Calculated properties

At the harmonic transition-state theory on optB88-vdW//rev-vdW-DF2 level, the reaction CCH2CH2CCCHCHC* → CCH2CH2C* + CCHCHC* on Ir(111) precovered with 5.8 O per nm² (1.03 nm² cell) (remark: the same calculation in rev-vdW-DF2 missed its lab check on clean surfaces' barriers; the barrier may be too high, as the path starts above the reactants' lowest state; the layer rearranges into a higher form than its reference, and a lower one may exist) shows a log10 of the backward rate constant in s⁻¹ (300 °C, per site at unit coverages) of 0.1.
At the DFT (PBEsol) level, the asymmetric 50.1° grain boundary (2 -3 0)/(-2 8 -7) (Σ39) in CsCl-type NiAl (remark: not checked against measurements) shows a grain boundary energy of 1.25 J/m².
According to r2SCAN meta-GGA, an O atom (bonded to 1 In, 1 Ga and 1 Zn at 1.78 to 2.13 Å) in amorphous In-Ga-Zn oxide (In:Ga:Zn = 1:1:2) (defect-free, quenched sample 1) (remark: such values missed their lab check; a learned potential made the glass; the sign means little, as η is near 1) has a quadrupole coupling C_Q of ¹⁷O of -3.82 MHz and a field-gradient asymmetry η of 1.
At the HSE06 hybrid DFT level, Co substituting for La (CoLa) in A-type lanthana (lowest-energy configuration for each charge state) (remark: not checked against measurements) shows a relaxation volume (charge 0) of -2.2 Å³.
According to r2SCAN meta-GGA, B segregant at the Al-terminated Ir(111)/α-Al2O3(0001) coincidence interface (one solute atom per 0.77 nm², with Al2O3 strained -1.1% and -1.1% to fit a 3:1 surface-cell match at 30° rotation) (remark: this method missed its lab check; an idealized interface, with no sites tried inside the Al2O3; the cell's two interfaces act on each other across the thin layer) has a Rice-Wang change in the work of separation per solute atom (negative if embrittling) (solute on the Ir fracture surface) of -0.03 eV and a change in the work of separation per area (solute on the Ir fracture surface) of -0.01 J/m².
According to optB88-vdW//rev-vdW-DF2, the reaction Pt(CH2CHCH2)2(g) + H2(g) → Pt(s) + 2 CH3CHCH2(g) (remark: this method missed its lab check, putting depositions too far uphill) has an electronic reaction energy of -1.96 eV, a reaction free energy with each gas at 1 bar (200 °C) of -2.09 eV, a reaction free energy with each gas at 1 bar (300 °C) of -2.16 eV and a reaction free energy with each gas at 1 bar (400 °C) of -2.21 eV.
At the RPBE//rev-vdW-DF2 level, CH3CH2CH2* on Ru(0001) (remark: the same calculation in rev-vdW-DF2 missed its lab check) shows a formation energy (against CH4(g) and H2(g)) of 2.60 eV.
According to ωB97M-V/SMD//B3LYP-D4, the first transition state in the aqueous cleavage of the Sn-O bond of Sn(OH)3-OSn(OH)3 (a cluster model of SnO2) by oxalic acid (3 further explicit waters, etchant at 1 mol/L, a path on which the metal first binds the new group; at this point: Sn-O forms and H transfer) has a Sn-O Wiberg bond order (bond to the leaving group) of 0.70, an intrinsic atomic orbital charge on the central Sn of 1.95 e, an intrinsic atomic orbital charge on the leaving O of -1.04 e and a Sn-O Wiberg bond order (forming bond) of 0.06.
According to r2SCAN-D4//ωB97X-D3(BJ), the loss of H⁻ from HN3 on gas-phase electron attachment to leave neutral NNN (parent molecule: hydrazoic acid) (remark: not checked against measurements) has a thermochemical threshold energy at 0 K of 2.95 eV.
According to HSE06 on r2SCAN geometries, a Ga atom (with a share of the trapped electrons; neighbours O at 1.86, 1.88 and 1.94 Å; nearest metal In at 2.66 Å; 1.47 Å from the defect) at an O vacancy (charge 0; the missing O was bonded to 3 In and 1 Ga; nearest metals Ga at 1.5 Å, In at 1.8 Å, In at 2.4 Å, In at 3.3 Å and Ga at 3.3 Å) in amorphous oxide of In and Ga in the atomic ratio 3:1 (remark: such values missed their lab check; a learned potential made the glass) has a quadrupole coupling C_Q of ⁷¹Ga of -17.8 MHz and a field-gradient asymmetry η of 0.83.
According to HSE06-D3//r2SCAN+rVV10, MeSH adsorbed on hydroxylated monoclinic HfO2(-111), with 2.3 terminal OH and 2.3 bridging OH per nm² (not dissociated, surface concentration 0.76E14 cm-2) (remark: not checked against measurements) has an adsorption energy (negative if bound) of -1.11 eV.
According to B3LYP-D4/C-PCM with no outer waters, aqueous C2H9N2⁺ (singlet, protonated at amine N; ligand, in any protonation state: ethylenediamine) has a highest harmonic wavenumber of 3580 cm-1.
According to harmonic transition-state theory on RPBE//rev-vdW-DF2, the reaction Mo(N(CH3)2)3(NH)* → Mo(N(CH3)2)3N* + H* on Mo/N-terminated β-Mo2N(001) has a log10 of the forward rate constant in s⁻¹ (200 °C) of 5.7, a log10 of the forward rate constant in s⁻¹ (300 °C) of 7.1, a log10 of the forward rate constant in s⁻¹ (400 °C) of 8.1 and a log10 of the backward rate constant in s⁻¹ (300 °C, per site at unit coverages) of 2.9.
According to CCSD(T)//ωB97X-D3(BJ), the Rh(PF3) + Cl channel of gas-phase RhCl(PF3) dissociation (remark: not checked against measurements; a ground state's spin is unsure) has a bond dissociation energy at 0 K of 3.13 eV.
At the scalar-relativistic LDA level, a neutral Zn atom interacting with a neutral Sb atom in vacuum (lowest electronic state found, relative to the separated-atom limit) (remark: not checked against measurements) shows an interaction energy (1.3 Å apart) of 40.96 eV, an interaction energy (1.4 Å apart) of 26.16 eV, an interaction energy (1.5 Å apart) of 16.63 eV, an interaction energy (1.6 Å apart) of 10.40 eV, an interaction energy (1.8 Å apart) of 3.603 eV and an interaction energy (2 Å apart) of 0.729 eV.
At the r2SCAN+rVV10 level, a neutral N atom on P's site in clean mixed-dimer InP(001)-(2×4) surface (surface supercell of 2.77 nm²) shows a Bader charge of the N atom (in the third atomic layer) of -1.47 e, a Bader charge of the N atom (in the fifth atomic layer) of -1.46 e and a Bader charge of the N atom (in the seventh atomic layer) of -1.46 e.
At the transition-state theory on r2SCAN+rVV10 level, the reaction SiCl2(g) + CH3* → CH2(SiHCl2)* (insertion in a surface bond) at a surface C atom on otherwise H-covered 4H-SiC(000-1) (a neighbouring C bears H, 0.98 nm² cell) (remark: not checked against measurements) shows a log10 of the rate of crossing the barrier in s⁻¹ (from the gas at 1 Torr, per free site, 1100 °C) of -3.2, a log10 of the rate of crossing the barrier in s⁻¹ (from the gas at 1 Torr, per free site, 1350 °C) of -2.3, a log10 of the rate of crossing the barrier in s⁻¹ (from the gas at 1 Torr, per free site, 1600 °C) of -1.6 and a log10 of the rate constant of crossing the barrier in s⁻¹ (from the adsorbed state, 1100 °C) of 6.1.
According to r2SCAN with HSE06 band edges, Ni substituting for Ti (NiTi) in rutile titania (using elemental reference phases for the atomic chemical potentials) (remark: not checked against measurements) has a formation energy with Fermi level in mid gap of 6.95 eV and a most stable charge with Fermi level in mid gap of -2 e.
At the HISS level, the F-for-O substitution in amorphous In-Zn oxide with 5 In to every 1 Zn (O site, host d(O–In) = 2.08, 2.17, 2.28, 2.29 Å, E_F = E_CBM, μ = ½E(F2) and ½E(O2)) (remark: a learned potential made the glass; not checked against measurements; one site in one model; in a larger cell the conduction band may take its electrons) shows a formation energy (charge -1) of 0.00 eV.
At the transition-state theory on HSE06-D3(BJ)//r2SCAN+rVV10 level, the reaction AsH3(g) → AsH2* + H* (dissociative adsorption) at the two atoms of one dimer (bare Ge and bare Ge) on clean 2-layer Ge/Si(001)-2×1 (surface supercell of 2.36 nm²) (remark: r2SCAN+rVV10 missed its lab check on barriers) shows a log10 of the rate constant of crossing the barrier in s⁻¹ (from the adsorbed state, 800 °C) of 8.5 and a log10 of the rate constant of crossing the barrier in s⁻¹ (from the adsorbed state, 1000 °C) of 9.1.
At the r2SCAN+rVV10 level, the reaction Si-O + H2O → Si-OH + H-O of one molecule with one Si-O bond in amorphous SiO2 network (single reaction site picked for a low TS: breaking bond 1.61 Å, first shell of attacked Si 4 O, first shell of leaving O 2 Si, angle at leaving atom 132°) (remark: a learned potential made the glass) shows a zero-point correction to the energy of the molecule beside the bond before it reacts (relative to the free gas and the empty glass) of 0.06 eV and a zero-point correction to the reaction energy (from the free gas and the empty glass) of 0.10 eV.
At the r2SCAN ΔSCF on r2SCAN+rVV10 geometries level, an O atom (bonded to 3 Al of the surface) of adsorbed atomic O on pristine Al(111) (adsorption density 0.91 nm⁻²) (remark: not checked against measurements) shows a core-level O 1s binding-energy shift (relative to O bonded to 2 H in gaseous H2O, after adding the adsorbate-free surface's work function) of -4.93 eV, an initial-state part of the O 1s shift (relative to O bonded to 2 H in gaseous H2O, after adding the adsorbate-free surface's work function) of 0.29 eV and a final-state (screening) part of the O 1s shift (relative to O bonded to 2 H in gaseous H2O, after adding the adsorbate-free surface's work function) of -5.22 eV.
According to r2SCAN meta-GGA, H interstitial in a TiN(111)/monoclinic HfO2(001)/TiN(111) stack (distance to the outermost electrode plane 0.9 Å, interface 1, sheet density 6.3×10¹³ cm⁻²) (remark: one site in one model; only its sign was checked against measurements) has a shift of the electron barrier (positive if the effective work function rises) of -0.01 eV.
According to r2SCAN+rVV10, wurtzite AlN with 25% Ca and 25% Zr on the cation sublattice (σ = 0, monodomain, single SQS configuration, Al24Ca12Zr12N48) (remark: this method missed its lab check) has a piezoelectric constant d33 of 39.7 pm/V, a piezoelectric constant d31 of -13.2 pm/V, a piezoelectric constant d15 of -3.9 pm/V and a piezoelectric constant d33,f of a clamped film (along c) of 20.49 pm/V.